DFT results

## Ni, (001)-layered antiferromagnetic order
LDA results
remark: doubtful: it includes the strain energy of another functional's geometry
ΔE relative to the ferromagnetic (FM) start: 39.27 meV per Ni atom